First-principles data

Zr4AsSeS4 (space group Cm) / HSE12s (remark: doubtful: it includes the strain energy of another functional's geometry) / energy of mixing from Zr4AsSe5 and Zr4AsS5 in the C2/m structure: -3.574 meV/atom
AsS3Se2Zr4 (space group C2/m) / HSE12s (remark: doubtful: it includes the strain energy of another functional's geometry) / energy of mixing from Zr4AsSe5 and Zr4AsS5 in the C2/m structure: -6.514 meV/atom